Computed values

Cs2ZrI6 (Fm-3m), (111) surface, 13.3 Å film / HSE06@PBE / calculated bandgap energy: 3.1 eV
monoclinic LaY₃Ge₂I₄ (Pm) / PBE+D3(BJ) / ρ: 5.344 g/cc / average nearest-neighbour interatomic distance: 3.004 Å / unit cell dimension a: 7.347 Å / length of lattice vector b: 4.259 Å / c-axis lattice parameter: 10.79 Å / angle β between the conventional lattice vectors a and c: 103.1 deg